Computed values

## Hf2InS10Sc3 in I4_1/amd
r²SCAN+rVV10 results
theoretical band gap: 1.50 eV

## AlGaSc2 in Fm-3m
r2SCAN results
theoretical band gap: 0.00 eV

## ZrNiSi in F-43m
r2SCAN results
volume: 16.2 Å³/atom

## HfIn2O5 in P-1
r2SCAN results
density: 7.99 g/cm³
energy above competing phases: 86 meV/atom
cohesive energy: 5.67 eV/atom

## CrCuMgSnVZn in R-3m
r2SCAN results
formation energy: -0.07 eV/atom

## Ga3MoO6 in Cm
r²SCAN+U results
volume: 11.2 Å³/atom

## IrMn2Pd in P4/mmm
r2SCAN results
largest atomic moment: 3.83 μB
magnetisation: 0.06 T
size of the spin polarisation at Fermi level: 2 %
lead of parallel spins over the best other order: -232 meV per magnetic atom

## Mg2O in P-3m1
r2SCAN results
formation energy: -1.81 eV/atom

## BrF2Hg in P-3m1
r2SCAN results
volume: 20.1 Å³/atom

## Fe3V2O8 in Cmce
r²SCAN+U results
volume: 11.4 Å³/atom

## MgN3ScZr in P3m1
r2SCAN results
bulk modulus: 191 GPa

## BiNbSb2Te6 in P1
r²SCAN+rVV10 results
magnetic moment: 0.00 μB/atom

## Fe2Ga4Mg3Te12 in I-42m
r²SCAN+rVV10 results
magnetic moment: 0.00 μB/atom

## YIr2In in Fm-3m
r2SCAN results
volume: 18.2 Å³/atom

## Cu4O4SSe in P2_1/m
r²SCAN+rVV10 results
magnetic moment: 0.00 μB/atom

## CCu2ScW in C2/m
PET-MAD, harmonic, on a structure that the potential relaxed and DFT didn't results
lowest optical phonon at Γ (negative if imaginary) by a learned potential: 13 cm⁻¹
highest phonon at Γ without the LO shift by a learned potential: 728 cm⁻¹
lowest phonon among the waves that double the cell (negative if imaginary) by a learned potential: -38 cm⁻¹
most imaginary phonon (negative, or 0 if there is none) by a learned potential: -38 cm⁻¹
top of the phonon spectrum by a learned potential: 732 cm⁻¹